DFT results

Calculations on a random alloy of Mo0.375W0.625O3 (space group P21/c) with HSE06 yield a calculated electronic band gap of 2.83 eV.